Computed values

Formula, Space group, Case, Method, Remark, Isotropic hyperfine coupling A_iso of the ⁷³Ge nucleus [MHz], b(⁷³Ge) (hyperfine tensor with A∥ = a + 2b) [MHz]
Ge, -, "substitutional cadmium, at the measured lattice, charge 0, spin 1, about C3v symmetry, nucleus: Ge with 4 Ge at 2.45 to 2.46 Å, 3.94 Å from the atom with the most spin, mean of 6 alike", HSE, probably depends on the cell's size; sensitive to the k-mesh; the isotropic part lacks core polarization, -1.26, -1.10
quartz-type GeO2, -, "pair made of aluminum on the germanium site and phosphorus on the germanium site, charge +1, spin 1/2, about C1 symmetry, nucleus: Ge with 4 O at 1.73 to 1.75 Å, 3.99 Å from the atom with the most spin", HSE, "HSE06, which gave the structure, may spread the hole too far; the isotropic part lacks core polarization", 3.40, -0.11
zinc-blende Si0.5Ge0.5, F-43m, "interstitial tungsten, an ordered alloy, charge +1, spin 1/2, about C3v symmetry, nucleus: Ge with 4 Si at 2.40 to 2.52 Å and 1 W at 2.79 Å, 2.79 Å from the atom with the most spin, mean of 3 alike", HSE, sensitive to the k-mesh; the isotropic part lacks core polarization, -3.33, -4.45